Computed values

Q: What does PET-OMAD-S (machine-learned potential) give for Mg2Cd2S2TeSe (space group Cmm2)?
A: The mixing enthalpy with respect to Pmm2 MgCdSSe and Pmm2 MgCdSTe is 5.629 meV per atom.